Br3CsI3KS in R3m
functional: LDA
remark: doubtful: the cell and its end members may not have kept one structure
energy of mixing from K2SBr3I3 and Cs2SBr3I3 in the R3m structure: 2.274 meV/atom